Calculated properties

| formula | space group | system | theory | remark | result |
|---|---|---|---|---|---|
| intermetallic MnPt2Ni9 | - | thin film exposing the (0001) face, slab thickness ca. 12 Å, Miller indices {111} in the underlying cubic lattice, Pd substitution at the outermost Ni positions | HISS | doubtful | density of states within about 0.2 eV of the Fermi level 0.239 states/eV per atom |
| Fe3PdPtNi2 | P-1 | - | HSE03 | doubtful: the cells may be in different spin or electronic states, so their differences needn't come from the stated change | magnetic moment 1.67 μB per atom |
| ordered W0.75Mo0.25Si2 | P4/mmm | neutral vacancy on the Si sublattice (site 3 of 4), supercell size: 48 atoms, reference: pure elements | PBEsol | - | formation energy 2.72 eV |
| intermetallic Mg4Pd2Ag3(10-10) | P-3m1 | 7.8 Å slab | PBEsol | doubtful | density of states within about 0.2 eV of the Fermi level 0.366 states/eV per atom |
| intermetallic Li3Ag2Cu | Amm2 | - | HSE06 | - | calculated band gap 0.00 eV |
| ordered Hf0.6Ti0.4C | Immm | neutral vacancy on the Hf sublattice (site 2 of 2), supercell size: 30 atoms, reference: pure elements | r²SCAN+SOC | doubtful: it includes the strain energy of another functional's geometry | formation energy 9.85 eV |
| intermetallic Ca2Mg3Y | P4/mmm | In on the Mg site (14-fold site), 1-in-12 replacement | r2SCAN | - | density of states within about 0.4 eV of the Fermi level 0.790 states/eV per atom |
| Rh3Co | P63/mmc | Pt substituting for Rh, 1 in 18 | PBEsol | doubtful: two programs disagree under PBEsol | density of states within about 0.4 eV of the Fermi level 1.307 states/eV per atom; net spin moment of the cell 19.94 μB; largest spin moment on one atom 1.994 μB |
| SrAg2GeSi | I4mm | - | PET-OMat-S (machine-learned potential) | without LO-TO splitting | highest zone-center phonon 320 cm⁻¹ |
| Rh4InSe8 | F-43m | - | PBEsol | - | bulk modulus 61 GPa |
| Nb4IrPd3Si4 (niobium iridium palladium silicide) | Pm | Zr on the Nb site (site 3 of 4), 1-in-8 replacement | PBEsol | - | density of states within about 0.4 eV of the Fermi level 0.528 states/eV per atom |
| Ca2Ni4AlSi3 (calcium nickel aluminum silicide) | P-4m2 | neutral H interstitial, 30-site supercell | LDA | - | density of states within about 0.4 eV of the Fermi level 0.583 states/eV per atom |